{"formula": "initially bare Rh(111), after adsorbing 1.3 Cl per nm²", "case": "0.75 nm² cell", "xc": "r2SCAN+rVV10", "remark": "from a provisional projection; its electronic state is in doubt; r2SCAN+rVV10's magnetism here may be an artefact", "⟨ICOHP⟩ of intact Rh–Rh back bonds, before modification, surface Rh sites taking up 1 added Cl [eV]": -1.27, "final-state average ICOHP of the unbroken back bonds to Rh of surface Rh atoms having 1 added Cl neighbours [eV]": -1.18}